Within HSE06, the (100) surface of InAl2P2Sb [Imm2] (12.3 Å film) is found to have a calculated direct band gap of 1.671 eV.
The (110) surface plane of Zr3Ag5 [P4/mmm] (4.7 Å film) was studied in HISS, where its electronic DOS in a window of about ±0.2 eV centered on the Fermi energy equals 0.578 states/eV per atom.
SrCa2Ga9 [R-3m] was studied in HSE06, where its volume equals 21.0 A^3/atom.
Within PBEsol, Pd9Au2Ag [P4/mmm] is found to have an electronic DOS in a window of about ±0.4 eV centered on the Fermi energy of 1.256 states/eV per atom, a polycrystalline shear modulus in the Voigt-Reuss-Hill approximation of 57.27 GPa, a VRH-averaged elastic modulus E of 156.2 GPa, an elastic modulus C11 of 235.6 GPa, an elastic modulus C12 of 168.1 GPa and an elastic modulus C13 of 170.2 GPa.
A neutral cadmium-on-zinc antisite defect in ordered Cd0.75Zn0.25Te [Pm] (32-atom cell) was studied in r2SCAN, where its average outward relaxation of the first-neighbor shell around the defect equals 0.152 Å and its largest host-atom relaxation distance equals 0.160 Å.
A (110) film of HgTl (about 11 Å thick, with Mg for the outermost Hg) was studied in r2SCAN, where its calculated bandgap equals 0.00 eV.
Within HISS, the (110) surface plane of Ba2Cd [I4/mmm] (8.9 Å film) is found to have an electronic DOS in a window of about ±0.2 eV centered on the Fermi energy of 0.982 states/eV per atom.
Within HSE06, gold substituting for ruthenium (next to 6 Ru and 8 Zr) in Zr2Ru3In [P4/mmm] (1 in 12) is found to have an electronic DOS in a window of about ±0.4 eV centered on the Fermi energy of 0.236 states/eV per atom.
Within LDA, the (001) surface plane of HfPtPd2 [Cmcm] (4.6 Å film) (remark: doubtful: it includes the strain energy of another functional's geometry) is found to have a specific surface energy of 2.17 J/m^2.
Within r2SCAN+rVV10, arsenic substituting for selenium in TaPtSe2Te2 [P-3m1] (1 in 8) is found to have an electronic DOS in a window of about ±0.4 eV centered on the Fermi energy of 0.364 states/eV per atom.
Within r2SCAN, a neutral tellurium-on-germanium antisite defect (site 2 of 4) in Sn4Ge4SeTe7 [P1] (32-atom cell) is found to have an average outward relaxation of the first-neighbor shell around the defect of 0.164 Å and a largest host-atom relaxation distance of 0.507 Å.
Within r2SCAN, a neutral nitrogen vacancy (site 5 of 7) in In3GaAl3N7 [R3m] (42-atom cell) is found to have an average outward relaxation of the first-neighbor shell around the defect of 0.014 Å and a largest host-atom relaxation distance of 0.036 Å.
Within r2SCAN, a neutral Sr interstitial in Sr5AgO6 [C2/m] (36-atom cell) is found to have a largest host-atom relaxation distance of 3.298 Å.
Within PBEsol, Sc2Ni2Si [Immm] is found to have a volume of 15.0 A^3/atom.
Within mBEEF, the (100) surface plane of SrGaN [P4/nmm] (3.8 Å film) (remark: doubtful: it includes the strain energy of another functional's geometry) is found to have a specific surface energy of 0.68 J/m^2.
The (101) surface of WMo9 [P4/mmm] (9.2 Å film) was studied in HSE06 (remark: doubtful), where its electronic DOS in a window of about ±0.2 eV centered on the Fermi energy equals 0.634 states/eV per atom.
Ba2Au4Ga3Sn [C222] was studied in HSE06, where its electronic DOS in a window of about ±0.4 eV centered on the Fermi energy equals 0.398 states/eV per atom.
Nickel substituting for cobalt in Sc2RuCo [P4/mmm] (1 in 8) was studied in PBEsol, where its electronic DOS in a window of about ±0.4 eV centered on the Fermi energy equals 0.690 states/eV per atom.
The (110) surface plane of MgCd2Se3 [C2/m] (11.2 Å film) was studied in mTASK, where its electron affinity χ equals 2.86 eV.
CaAg2Ga [R-3m] was studied in LDA (remark: doubtful: it includes the strain energy of another functional's geometry), where its formation energy per atom equals -0.27 eV/atom.
The (10-10) surface of Sc4AgCu2Ga [R-3m] (4.0 Å film) was studied in HSE06 (remark: doubtful: it includes the strain energy of another functional's geometry), where its specific surface energy equals 1.46 J/m^2.
Within r2SCAN, the (100) surface plane of CaCu2GeSe4 [I-42m] (6.1 Å film) is found to have a specific surface energy of 0.61 J/m^2.
Within HSE06, the (111) surface plane of RuIr3 [Pm-3m] (8.8 Å film) (remark: doubtful) is found to have an electronic DOS in a window of about ±0.2 eV centered on the Fermi energy of 0.831 states/eV per atom.
Within PET-MAD-S 1.6 (machine-learned potential), Ca3AuIn3SiGe [P-6] is found to have a shear sound speed (polycrystalline) of 2.531 km/s and a θ_D^el of 292.0 K.